Calculated properties

Formula  System  Theory  Remark  Result
Ce-doped β-Ga₂O₃ (C2/m, 8.33% of Ga sites substituted, 3.2×10²¹ cm⁻³)  charge-neutral periodic doping, site bonded to 6 oxygen atoms, cell fixed to the undoped r2SCAN lattice, no spin-orbit interaction  HSE06 on r2SCAN geometries  not checked against measurements  computed band gap Eg of the undoped host 4.151 eV; computed minimum filled-to-empty band gap E_gap of the doped material across the Brillouin-zone sampling points 0.820 eV
3C-SiC crystal (F-43m) with 1.5×10²¹ gallium atoms per cubic centimeter incorporated on 3.12% of its carbon sites  neutral dopants arranged periodically, fixed undoped r2SCAN cell, without spin-orbit interaction  LAK on r2SCAN geometries  not checked against measurements  computed band gap Eg of the undoped host 2.134 eV
4H-SiC (P63mc) at a substitutional Al doping level of 7.6×10²⁰/cm³ (1.56% of Si lattice sites)  neutral dopant in a periodic supercell, hexagonal site with 4 C neighbors, undoped r2SCAN lattice parameters, 3m site symmetry, without SOC  HSE06 on r2SCAN geometries  not checked against measurements  computed band gap Eg of the undoped host 3.136 eV
3C-SiC crystal (F-43m) with 1.5×10²¹ tellurium atoms per cubic centimeter incorporated on 3.12% of its silicon sites  non-SOC calculation, ordered array of charge-neutral dopants, undoped r2SCAN cell parameters, dopant point group -43m  r2SCAN meta-GGA  not checked against measurements  computed band gap Eg of the undoped host 1.720 eV
3C-SiC crystal (F-43m) with 1.8×10²¹ aluminum atoms per cubic centimeter incorporated on 3.7% of its carbon sites  neutral dopants arranged periodically, fixed undoped r2SCAN cell, without spin-orbit interaction  r2SCAN meta-GGA  not checked against measurements  computed band gap Eg of the undoped host 1.720 eV
Si₃Ge in the P-4m2 structure with 2.08% substitution of Ge by Sn (2.5×10²⁰ cm⁻³)  ordered alloy, periodically repeated neutral dopants, lattice constants fixed at the undoped r2SCAN values, no SOC  r2SCAN meta-GGA  not checked against measurements  computed band gap Eg of the undoped host 0.553 eV; computed minimum filled-to-empty band gap E_gap of the doped material across the Brillouin-zone sampling points 0.542 eV
3C-SiC crystal (F-43m) with 1.5×10²¹ germanium atoms per cubic centimeter incorporated on 3.12% of its carbon sites  neutral dopants arranged periodically, fixed undoped r2SCAN cell, without spin-orbit interaction  r2SCAN meta-GGA  not checked against measurements  computed band gap Eg of the undoped host 1.720 eV; computed minimum filled-to-empty band gap E_gap of the doped material across the Brillouin-zone sampling points 1.018 eV
InGaZnO4 (R3m) with Ge on 6.25% of the Ga sites (7.7×10²⁰ cm⁻³)  crystal with Ga and Zn in separate layers, periodic array of neutral dopants, at the undoped r2SCAN lattice, no spin-orbit coupling  LAK on r2SCAN geometries  not checked against measurements  computed band gap Eg of the undoped host 1.978 eV
SiGe (F-43m) with Sb on 3.7% of the Ge sites (8.7×10²⁰ cm⁻³)  ordered alloy, periodic array of neutral dopants, at the undoped r2SCAN lattice, no spin-orbit coupling  TASK on r2SCAN geometries  not checked against measurements  computed band gap Eg of the undoped host 1.105 eV
Ge (Fd-3m) with Sb on 1.56% of the Ge sites (6.8×10²⁰ cm⁻³)  periodic array of neutral dopants, at the undoped r2SCAN lattice, no spin-orbit coupling, conduction band edge taken at L  HSE06 on r2SCAN geometries  not checked against measurements; the band edge that is followed isn't the host's outermost in this method  computed band gap Eg of the undoped host 0.734 eV
R3m InGaZnO₄ with Ti substituted for 6.25% of the In atoms (7.7×10²⁰ cm⁻³)  periodically doped crystal, Ga and Zn segregated by layer, neutral dopants, cell held at the pristine r2SCAN size and shape, no spin-orbit interaction  r2SCAN meta-GGA  not checked against measurements  computed band gap Eg of the undoped host 1.746 eV
InGaZnO4 (R3m) with Mg on 25% of the Zn sites (3.1×10²¹ cm⁻³)  crystal with Ga and Zn in separate layers, periodic array of neutral dopants, at the undoped r2SCAN lattice, no spin-orbit coupling  TASK on r2SCAN geometries  not checked against measurements  computed band gap Eg of the undoped host 2.669 eV; computed minimum filled-to-empty band gap E_gap of the doped material across the Brillouin-zone sampling points 2.956 eV
F-43m SiGe with [N_Ge] = 1.5×10²¹ cm⁻³ (6.25% of Ge sites)  chemically ordered alloy, ordered neutral dopants, lattice constants fixed at pristine r2SCAN values, dopant site symmetry 3m, SOC neglected  LAK on r2SCAN geometries  not checked against measurements  computed band gap Eg of the undoped host 1.112 eV
SiGe (F-43m) with Sb on 0.926% of the Ge sites (2.2×10²⁰ cm⁻³)  ordered alloy, periodic array of neutral dopants, at the undoped r2SCAN lattice, no spin-orbit coupling  r2SCAN meta-GGA  not checked against measurements  computed band gap Eg of the undoped host 0.774 eV
In-doped β-Ga₂O₃ (C2/m, 4.17% of Ga sites substituted, 1.6×10²¹ cm⁻³)  ordered array of neutral impurities, 6 nearest-neighbor O, pure host's r2SCAN lattice, local symmetry Cs, spin-orbit coupling neglected  LAK on r2SCAN geometries  not checked against measurements  computed band gap Eg of the undoped host 3.243 eV; computed minimum filled-to-empty band gap E_gap of the doped material across the Brillouin-zone sampling points 3.277 eV
N-substituted 4H-SiC (P63mc, 2.08% of C atoms replaced, dopant density 1.0×10²¹ cm⁻³)  periodic supercell, dopant charge state q = 0, k site next to 4 Si, undoped r2SCAN cell parameters, site point group 3m, SOC not included  HSE06 on r2SCAN geometries  not checked against measurements  computed band gap Eg of the undoped host 3.136 eV
In₂O₃ (Ia-3) doped with tin to 9.5×10²⁰ cm⁻³ (3.12% of the indium sites)  uncharged dopants in a regular array, each next to 6 oxygen atoms, r2SCAN lattice as before doping, point symmetry -3 at the dopant, SOC ignored  LAK on r2SCAN geometries  not checked against measurements  computed band gap Eg of the undoped host 1.913 eV
Al-substituted beta-Ga₂O₃ (C2/m, Ga-site fraction 2.5%, dopant concentration 9.5×10²⁰ cm⁻³)  ordered array of neutral impurities, 6 nearest-neighbor O, pure host's r2SCAN lattice, local symmetry Cs, spin-orbit coupling neglected  r2SCAN meta-GGA  not checked against measurements  computed band gap Eg of the undoped host 2.964 eV
V-doped 2H-WS₂ (P63/mmc, 12.5% of W sites substituted, 2.3×10²¹ cm⁻³)  layered bulk, neutral dopants in a periodic supercell, undoped r2SCAN+rVV10 lattice parameters, without SOC  TASK on r2SCAN+rVV10 geometries  not checked against measurements  computed band gap Eg of the undoped host 1.374 eV
bismuth-doped silicon (Fd-3m) with a substitutional dopant concentration of 3.9×10²⁰ cm⁻³ (0.781 at.%)  neutral dopants arranged periodically, fixed undoped r2SCAN cell, without spin-orbit interaction  LAK on r2SCAN geometries  not checked against measurements  computed band gap Eg of the undoped host 1.136 eV
Si (Fd-3m) with Ge on 0.781% of the Si sites (3.9×10²⁰ cm⁻³)  periodic array of neutral dopants, at the undoped r2SCAN lattice, no spin-orbit coupling  LAK on r2SCAN geometries  not checked against measurements  computed band gap Eg of the undoped host 1.136 eV; computed minimum filled-to-empty band gap E_gap of the doped material across the Brillouin-zone sampling points 1.132 eV
R3m InGaZnO₄ with Al substituted for 6.25% of the Ga atoms (7.7×10²⁰ cm⁻³)  periodically doped crystal, Ga and Zn segregated by layer, neutral dopants, cell held at the pristine r2SCAN size and shape, no spin-orbit interaction  TASK on r2SCAN geometries  not checked against measurements  computed band gap Eg of the undoped host 2.672 eV; computed minimum filled-to-empty band gap E_gap of the doped material across the Brillouin-zone sampling points 2.706 eV
In₂O₃ (Ia-3) doped with silicon to 9.5×10²⁰ cm⁻³ (3.12% of the indium sites)  uncharged dopants in a regular array, each next to 6 oxygen atoms, r2SCAN lattice as before doping, point symmetry -3 at the dopant, SOC ignored  HSE06 on r2SCAN geometries  not checked against measurements  computed band gap Eg of the undoped host 2.587 eV
4H-SiC (P63mc) with In on 2.78% of the C sites (1.3×10²¹ cm⁻³)  periodic array of neutral dopants, site beside 4 Si (hexagonal), at the undoped r2SCAN lattice, site symmetry 3m, no spin-orbit coupling  TASK on r2SCAN geometries  not checked against measurements  computed band gap Eg of the undoped host 2.955 eV
β-Ga2O3 (C2/m) with Tl on 8.33% of the Ga sites (3.2×10²¹ cm⁻³)  periodic array of neutral dopants, site beside 6 O, at the undoped r2SCAN lattice, site symmetry m, no spin-orbit coupling  TASK on r2SCAN geometries  not checked against measurements  computed band gap Eg of the undoped host 4.060 eV; computed minimum filled-to-empty band gap E_gap of the doped material across the Brillouin-zone sampling points 3.556 eV
SnO₂ (tetragonal, P42/mnm) with 3.12% Mo occupancy of the Sn site (8.6×10²⁰ cm⁻³)  neutral dopants arranged periodically, fixed undoped r2SCAN cell, without spin-orbit interaction  LAK on r2SCAN geometries  not checked against measurements  computed band gap Eg of the undoped host 2.192 eV
4H-SiC (P63mc) at a substitutional As doping level of 7.6×10²⁰/cm³ (1.56% of Si lattice sites)  periodic supercell, dopant charge state q = 0, k site next to 4 C, undoped r2SCAN cell parameters, site point group 3m, SOC not included  TASK on r2SCAN geometries  not checked against measurements  computed band gap Eg of the undoped host 2.955 eV
F-43m InP with [Si_P] = 1.2×10²¹ cm⁻³ (6.25% of P sites)  periodic dopant array, charge state q = 0, cell fixed to the undoped r2SCAN+rVV10 lattice, no SOC  r2SCAN meta-GGA  not checked against measurements  computed band gap Eg of the undoped host 1.076 eV
InGaZnO₄ in the R3m structure with 25% W occupancy of the Ga positions (dopant density 3.1×10²¹ cm⁻³)  non-SOC calculation, crystal with distinct Ga and Zn layers, ordered array of charge-neutral dopants, local symmetry Cs, undoped lattice constants from r2SCAN  TASK on r2SCAN geometries  not checked against measurements  computed band gap Eg of the undoped host 2.669 eV
W-substituted beta-Ga₂O₃ (C2/m, Ga-site fraction 1.67%, dopant concentration 6.3×10²⁰ cm⁻³)  ordered array of neutral impurities, 6 nearest-neighbor O, pure host's r2SCAN lattice, local symmetry Cs, spin-orbit coupling neglected  TASK on r2SCAN geometries  not checked against measurements  computed band gap Eg of the undoped host 4.060 eV
F-43m InAs containing 6.6×10²⁰ cm⁻³ of Be_In defects (3.7% of In sites)  periodic dopant array, charge state q = 0, cell fixed to the undoped r2SCAN+rVV10 lattice, no SOC  LAK on r2SCAN geometries  not checked against measurements  computed band gap Eg of the undoped host 0.587 eV
F-43m GaAs containing 3.4×10²⁰ cm⁻³ of O_As defects (1.56% of As sites)  neutral dopants arranged periodically, fixed undoped r2SCAN cell, without spin-orbit interaction  LAK on r2SCAN geometries  not checked against measurements  computed band gap Eg of the undoped host 1.416 eV